| Formula | Case | Theory | Remark | Result |
|---|---|---|---|---|
| amorphous phase of In-Ga-Zn-O with 4:2:3 cation stoichiometry | In atom (bonded to 6 O; 2.63 Å from the defect) at interstitial H (charge +1; as a hydroxyl; nearest metals Zn at 2.4 Å, In at 2.5 Å, Zn at 2.5 Å, In at 2.6 Å and In at 2.6 Å) | r2SCAN meta-GGA | such values missed their lab check, which had only other elements; a learned potential made the glass | ¹¹⁵In NQCC (C_Q) -137 MHz; asymmetry parameter η of the electric field gradient tensor 0.66 |
| amorphous oxide of In and Zn in the atomic ratio 5:1 | In atom (bonded to 5 O at 2.06 to 2.16 Å), defect-free, quenched sample 2 | r2SCAN meta-GGA | such values missed their lab check, which had only other elements; a learned potential made the glass | ¹¹⁵In NQCC (C_Q) -58 MHz; asymmetry parameter η of the electric field gradient tensor 0.20 |
| amorphous phase of In-Ga-Zn-O with 3:1:2 cation stoichiometry | In atom (bonded to 6 O; 3.27 Å from the defect) at interstitial H (charge -1; as H on metal; nearest metals In at 1.7 Å, In at 3.1 Å, In at 3.3 Å, Ga at 3.6 Å and Zn at 3.7 Å) | HSE06 on r2SCAN geometries | such values missed their lab check, which had only other elements; a learned potential made the glass; usually not the lowest form at this charge | ¹¹⁵In NQCC (C_Q) 273 MHz |
| amorphous phase of In-Ga-Zn-O with 4:1:1 cation stoichiometry | In atom (bonded to 6 O; 3.87 Å from the defect) at an O vacancy (charge +2; the missing O was bonded to 2 In and 2 Zn; nearest metals In at 2.0 Å, Zn at 2.4 Å, In at 2.7 Å, Zn at 2.8 Å and In at 3.4 Å) | HSE06 on r2SCAN geometries | such values missed their lab check, which had only other elements; a learned potential made the glass; includes a lasting rearrangement of the glass | ¹¹⁵In NQCC (C_Q) 120 MHz |
| amorphous phase of In-Ga-Zn-O with 5:1:6 cation stoichiometry | In atom (bonded to 5 O at 2.08 to 2.29 Å) (the higher in coupling of 2 such), defect-free, quenched sample 1 | r2SCAN meta-GGA | such values missed their lab check, which had only other elements; a learned potential made the glass | ¹¹⁵In NQCC (C_Q) 331 MHz; asymmetry parameter η of the electric field gradient tensor 0.73 |
| amorphous oxide of In and Zn in the atomic ratio 1:3 | In atom (bonded to 5 O; 3.83 Å from the defect) at an O vacancy holding one H (charge +1; as H on metal; the missing O was bonded to 2 In and 2 Zn; nearest metals In at 2.1 Å, Zn at 2.2 Å, In at 2.5 Å, Zn at 2.7 Å and Zn at 2.7 Å) | HSE06 on r2SCAN geometries | such values missed their lab check, which had only other elements; a learned potential made the glass | ¹¹⁵In NQCC (C_Q) 228 MHz |
| amorphous oxide of In and Zn in the atomic ratio 1:2 | In atom (bonded to 6 O; 3.80 Å from the defect) at an O vacancy (charge +2; the missing O was bonded to 4 In; nearest metals In at 2.1 Å, In at 2.2 Å, In at 2.4 Å, In at 2.8 Å and Zn at 3.0 Å) | r2SCAN meta-GGA | such values missed their lab check, which had only other elements; a learned potential made the glass; includes a lasting rearrangement of the glass | ¹¹⁵In NQCC (C_Q) 234 MHz; asymmetry parameter η of the electric field gradient tensor 0.33 |
| amorphous InGaZnO4 with a low mass density of 5.24 g cm⁻³ | In atom (neighbours O at 2.15, 2.21, 2.25, 2.30 and 2.48 Å; H at 1.76 Å; nearest metal Zn at 2.91 Å; 1.76 Å from the defect) at an O vacancy holding two H (charge 0; as two H on metals; the missing O was bonded to 2 Ga and 1 Zn; nearest metals Ga at 1.7 Å, Ga at 1.9 Å, Zn at 3.4 Å, In at 3.9 Å and Ga at 4.1 Å) | r2SCAN meta-GGA | such values missed their lab check, which had only other elements; a learned potential made the glass; the sign means little, as η is near 1 | ¹¹⁵In NQCC (C_Q) -299 MHz; asymmetry parameter η of the electric field gradient tensor 0.97 |